{"formula": "YbCr4Al8", "sg": "I4/mmm", "xc": "DFT (PBEsol)", "remark": "doubtful", "density of states within about 0.4 eV of the Fermi level [states/eV per atom]": 1.483}
{"formula": "TiMo3S6Se2", "sg": "Pmm2", "case": "neutral Mo antisite on the Ti site (MoTi), 48-atom cell, from the pure elements", "xc": "OFR2", "remark": "doubtful: it includes the strain energy of another functional's geometry", "formation energy [eV]": 0.62}
{"formula": "Ba2FeBiO6 (110) surface", "sg": "Fm-3m", "case": "5.8 Å film", "xc": "r2SCAN meta-GGA", "remark": "not the ground state", "net magnetic moment [μB/atom]": 0.30}
{"formula": "Heusler TaCo2Al (110) surface", "case": "4.2 Å film", "xc": "DFT (PBEsol)", "surface energy [J/m2]": 2.40}
{"formula": "HgPtCl6", "sg": "C2/m", "case": "sheet, 3 layers", "xc": "r2SCAN+D3(BJ)", "ionization energy [eV]": 7.03}
{"formula": "W2Rh3Zn (110) surface", "sg": "P4/mmm", "case": "3.9 Å film", "xc": "PET-MAD-S 1.6 (machine-learned potential)", "surface energy [J/m2]": 2.84}
{"formula": "Pd8Au (100) surface", "sg": "I4/mmm", "case": "16.5 Å film", "xc": "WC", "calculated band gap [eV]": 0.00}
{"formula": "CuAl7", "sg": "P1", "case": "neutral Al monovacancy (VAl) (next to 11 Al and 1 Cu), 32-atom cell, Cu-rich", "xc": "SevenNet-0 (machine-learned potential)", "formation energy [eV]": 0.31}
{"formula": "GaAl3As2P2", "sg": "Pm", "xc": "PET-OMAD-S+D3(BJ) (machine-learned potential)", "volume [Å³/atom]": 21.0}
{"formula": "C54 TiSi2 (110) surface", "case": "8.2 Å film", "xc": "r2SCAN meta-GGA", "density of states within about 0.2 eV of the Fermi level [states/eV per atom]": 0.539}
{"formula": "Ga3PAsSb", "sg": "P-4m2", "case": "Sn-on-As substitution (SnAs), 1 in 4", "xc": "HSE06 hybrid DFT", "remark": "doubtful", "net spin moment of the cell [μB]": 0.250, "largest spin moment on one atom [μB]": 0.059}
{"formula": "AgAu8Cu6", "sg": "R-3", "xc": "DFT (PBEsol)", "volume [Å³/atom]": 16.0}
{"formula": "AgCuHgGeS4", "sg": "I-4", "case": "Pt-on-Cu substitution (PtCu), 1 in 4", "xc": "DFT (PBEsol)", "substitution energy [eV]": 1.51}
{"formula": "ScAl2Si (100) surface", "sg": "I-4m2", "case": "5.8 Å film", "xc": "HSE06 hybrid DFT", "work function [eV]": 3.74}
{"formula": "NiBiSe (001) surface", "sg": "P213", "case": "6.1 Å film", "xc": "optB86b-vdW", "remark": "doubtful: it includes the strain energy of another functional's geometry", "surface energy [J/m2]": 0.69}
{"formula": "MgHgZnTe3 (010) surface", "sg": "Cm", "case": "6.7 Å film", "xc": "r2SCAN+D4", "electron affinity [eV]": 3.48}